DFT results

MACE-MPA-0 (machine-learned potential) predicts that La8N4S3Se3 (space group Pm) (remark: without LO-TO splitting) has an ω_max(Γ) of 477 cm-1.
r2SCAN+rVV10 gives Nb2WMoS8 (space group P-6m2) (+0.5% strain applied along the [11-20] axis) (remark: doubtful) a D(E) averaged from about 0.4 eV below to about 0.4 eV above E_F of 0.345 states/eV per atom.
PBEsol gives CsNaO8I2 (space group R-3m) a computed minimum direct energy gap of 2.321 eV.
PBE+U gives double perovskite Bi2CrFeO6 an E_form of -1.83 eV atom⁻¹.